Computed values

Crystal; Symmetry; Functional; Formation energy [eV/atom]
SrRh₂B₂N; #139; r2SCAN; -0.86